Calculations on the band of the Si-C stretch of CH3 bonded to Si (mixed with the skeletal bend at Si bonded to C, two N and O; one mode per cell) at the reacting site after the step O-H* + SiMe2(NMe2)2 → O-SiMe(NMe2)2* + CH4 on α-cristobalite SiO₂(101) surface with 4.9 single silanol groups per nm² (cell covering 1.6 square nanometres) with r2SCAN+rVV10 (remark: not checked against measurements; the product may have lower forms) yield an IIR per cell (E ⊥ surface) of 0.1 km/mol.

Calculations on the band of the Si-H stretch of SiH bonded to three Si (one mode per cell) at the reacting site after the step GeH4(g) → GeH3* + H* (at an adatom and the nearest rest atom (bare Si and bare Si)) on clean Si(111)-2×2 with adatoms (cell covering 1.5 square nanometres) with PBEsol (remark: not checked against measurements; the product may have lower forms; rough, from few k-points) yield an IR intensity per cell summed over both in-plane directions of 1.2 km/mol.